{"compound": "α-cristobalite SiO2(101) with 4.9 single silanols per nm²", "system": "reaction O-GaMe2* + OH → O-GaMe(CH2)* + H2O (hydrogen abstraction by a radical; following O-H* + GaMe3 → O-GaMe2* + CH4; the grafted Ga is bonded to one O and one OH of the surface), 1.63 nm² cell", "method": "HSE06-D3(BJ)//r2SCAN+rVV10", "calculated pre-reaction bandgap of the thin slab with surface states included [eV]": 6.05, "top of the slab's occupied states referenced to vacuum before the step [eV]": -7.37, "lowest unoccupied orbital energy of the unreacted slab on the vacuum scale [eV]": -1.32, "calculated thin-slab band gap including surface states after the reaction and removal of any gaseous product [eV]": 3.86, "top of the slab's occupied states referenced to vacuum after the step once any gaseous product has left [eV]": -6.46, "slab LUMO energy relative to vacuum after the reaction step (any gaseous product removed) [eV]": -2.61}